Crystal; Space group; Case; Method; Remark; Result
α-quartz germanium dioxide; -; Fe interstitial, in the lowest form on its migration path; PBEsol; "a rival form or path lies close; not checked against measurements"; "relaxation volume (charge +2, Fermi level at the valence band top) 3.2 Å³; relaxation volume (charge +2, Fermi level at the conduction band bottom) 13.2 Å³"
cubic diamond (carbon); -; pair made of substitutional Al and substitutional Ge, in its lowest form at each charge; DD-r2SCAN; the pair may not be bound; "relaxation volume (charge 0) 19.2 Å³; slope of the formation energy with tensile biaxial strain in the (001) plane (charge 0) -1003 meV/%; slope of the formation energy with tensile strain under uniaxial stress along [110] (charge 0, minimum over orientations) -613 meV/%; slope of the formation energy with tensile strain under uniaxial stress along [110] (charge 0, maximum over orientations) -380 meV/%"
o-hafnium oxide; Pca2_1; pair made of N at the O position and Sc at the Hf position, in its lowest form at each charge; HSE06; not checked against measurements; "relaxation volume (charge +3, Fermi level at the valence band top) 7.5 Å³; relaxation volume (charge +3, Fermi level at the conduction band bottom) 11.7 Å³"
4H-SiC; P63mc; interstitial C next to interstitial C, in its lowest form at each charge; DD-r2SCAN; not checked against measurements; "relaxation volume (charge 0) 21.6 Å³; slope of the formation energy with tensile biaxial strain in the (001) plane (charge 0) -805 meV/%; slope of the formation energy with tensile strain under uniaxial stress along [100] (charge 0, minimum over orientations) -466 meV/%; slope of the formation energy with tensile strain under uniaxial stress along [100] (charge 0, maximum over orientations) -30 meV/%"
corundum (alumina); -; pair made of Hf at the Al position and N at the O position, in its lowest form at each charge; HSE06; not checked against measurements; "relaxation volume (charge 0) 12.3 Å³; slope of the formation energy with tensile biaxial strain in the (001) plane (charge 0) -343 meV/%; slope of the formation energy with tensile strain under uniaxial stress along [100] (charge 0, minimum over orientations) -125 meV/%; slope of the formation energy with tensile strain under uniaxial stress along [100] (charge 0, maximum over orientations) -111 meV/%"
wurtzite gallium nitride; P6_3mc; pair made of Fe at the Ga position and Li at the Ga position, in its lowest form at each charge; HSE06; not checked against measurements; "relaxation volume (charge -1, Fermi level at the valence band top) 2.0 Å³; relaxation volume (charge -1, Fermi level at the conduction band bottom) -4.1 Å³; slope of the formation energy with tensile biaxial strain in the (001) plane (charge -1, Fermi level at the valence band top) -31 meV/%; slope of the formation energy with tensile strain under uniaxial stress along [100] (charge -1, Fermi level at the valence band top, minimum over orientations) -20 meV/%; slope of the formation energy with tensile strain under uniaxial stress along [100] (charge -1, Fermi level at the valence band top, maximum over orientations) -6 meV/%"
TiSi2; Cmcm; interstitial P, most stable site, P takes a site of Si and pushes that atom out, P next to 2 Si and 6 Ti, host Si displaced off the lattice sites; r²SCAN; rough, from a coarse k-mesh; relaxation volume 18.0 Å³
tungsten disilicide; I4/mmm; diffusion of interstitial Cl, at the highest saddle for diffusion within the (001) plane, Cl next to 2 Si and 3 W, host Si displaced off the lattice sites; r²SCAN; rough, from a coarse k-mesh; relaxation volume 26.6 Å³
rutile SnO2; P42/mnm; interstitial Hf, in the lowest form on its migration path; HSE06; not checked against measurements; "relaxation volume (charge +4, Fermi level at the valence band top) 17.8 Å³; relaxation volume (charge +4, Fermi level at the conduction band bottom) 53.0 Å³"
α-quartz silica; -; pair made of Zr at the Si position and a native O interstitial, in its lowest form at each charge; r²SCAN; not checked against measurements; "relaxation volume (charge -1, Fermi level at the valence band top) 32.6 Å³; relaxation volume (charge -1, Fermi level at the conduction band bottom) 17.7 Å³"
zinc blende boron nitride; -; pair made of Be at the B position and C at the B position, in its lowest form at each charge; r²SCAN; "the pair may not be bound; not checked against measurements"; "relaxation volume (charge -2, Fermi level at the valence band top) 6.7 Å³; relaxation volume (charge -2, Fermi level at the conduction band bottom) 5.6 Å³; slope of the formation energy with tensile biaxial strain in the (001) plane (charge -2, Fermi level at the valence band top, minimum over orientations) -297 meV/%; slope of the formation energy with tensile biaxial strain in the (001) plane (charge -2, Fermi level at the valence band top, maximum over orientations) -196 meV/%; slope of the formation energy with tensile strain under uniaxial stress along [110] (charge -2, Fermi level at the valence band top, minimum over orientations) -198 meV/%; slope of the formation energy with tensile strain under uniaxial stress along [110] (charge -2, Fermi level at the valence band top, maximum over orientations) -22 meV/%"
hexagonal La2O3; P-3m1; Ge on La's site next to Si on La's site, in its lowest form at each charge; HSE06; not checked against measurements; "relaxation volume (charge 0) -5.7 Å³; slope of the formation energy with tensile biaxial strain in the (001) plane (charge 0) 337 meV/%; slope of the formation energy with tensile strain under uniaxial stress along [100] (charge 0, minimum over orientations) 22 meV/%; slope of the formation energy with tensile strain under uniaxial stress along [100] (charge 0, maximum over orientations) 75 meV/%"
bixbyite yttrium oxide; -; Pt interstitial, in the lowest form on its migration path; HSE06; not checked against measurements; relaxation volume (charge 0) 21.7 Å³
wurtzite AlN; P63mc; S on N's site next to Si on Al's site, in its lowest form at each charge; DD-r2SCAN; "the pair may not be bound; not checked against measurements"; "relaxation volume (charge +2, Fermi level at the valence band top) 9.6 Å³; relaxation volume (charge +2, Fermi level at the conduction band bottom) 23.7 Å³; slope of the formation energy with tensile biaxial strain in the (001) plane (charge +2, Fermi level at the valence band top) -6 meV/%; slope of the formation energy with tensile strain under uniaxial stress along [100] (charge +2, Fermi level at the valence band top, minimum over orientations) -9 meV/%; slope of the formation energy with tensile strain under uniaxial stress along [100] (charge +2, Fermi level at the valence band top, maximum over orientations) 12 meV/%"
monoclinic zirconia; P2_1/c; pair made of Ti at the Zr position and a native O interstitial, in its lowest form at each charge; DD-r2SCAN; not checked against measurements; "relaxation volume (charge +1, Fermi level at the valence band top) 2.7 Å³; relaxation volume (charge +1, Fermi level at the conduction band bottom) 3.0 Å³"
3C-gallium phosphide; -; Pt at the Ga position, in its lowest form at each charge; HSE06; "the spin is unsure; not checked against measurements"; "relaxation volume (charge 0) -1.5 Å³; slope of the formation energy with tensile biaxial strain in the (001) plane (charge 0) 9 meV/%; slope of the formation energy with tensile strain under uniaxial stress along [110] (charge 0) 5 meV/%"
rock salt zirconium nitride; Fm-3m; pair made of Nb at the Zr position and a Zr monovacancy, in the lowest form on its migration path; PBEsol; "a rival form or path lies close; not checked against measurements"; relaxation volume -5.7 Å³
tungsten; Pm-3n; S interstitial, most stable site, S next to 5 W; r²SCAN; rough, from a coarse k-mesh; relaxation volume 16.2 Å³
hafnium silicate; I4_1/amd; Ag interstitial, in the lowest form on its migration path; r²SCAN; "a rival form or path lies close; not checked against measurements"; relaxation volume (charge 0) 14.8 Å³
titanium silicon carbide; P6_3/mmc; diffusion of interstitial H, at the highest saddle for diffusion within the (001) plane, H next to 2 Si and 1 Ti; r²SCAN; rough, from a coarse k-mesh; relaxation volume 1.8 Å³
OsAl; Pm-3m; diffusion of interstitial Br, at the highest saddle for diffusion in three dimensions, Br next to 3 Al and 2 Os; r²SCAN; rough, from a coarse k-mesh; relaxation volume 29.7 Å³
hcp titanium; -; Ni-vacancy complex, in the lowest form on its migration path; r²SCAN; "a rival form or path lies close; the same calculation in PBEsol missed its lab check"; relaxation volume -13.9 Å³
zinc blende indium phosphide; F-43m; Ti interstitial, in the lowest form on its migration path; HSE06; the same calculation in r2SCAN missed its lab check; "relaxation volume (charge +4, Fermi level at the valence band top) 31.0 Å³; relaxation volume (charge +4, Fermi level at the conduction band bottom) 87.7 Å³"
zinc blende gallium arsenide; F-43m; Cd at the Ga position, in its lowest form at each charge; HSE06; -; "relaxation volume (charge -1, Fermi level at the valence band top) 9.6 Å³; relaxation volume (charge -1, Fermi level at the conduction band bottom) -9.2 Å³; slope of the formation energy with tensile biaxial strain in the (001) plane (charge -1, Fermi level at the valence band top) -49 meV/%; slope of the formation energy with tensile strain under uniaxial stress along [110] (charge -1, Fermi level at the valence band top) -24 meV/%"